tetragonal Mg4Hg2CdGa (space group I4/mcm), (110) surface by r²SCAN => γ_surf 0.7 J m-2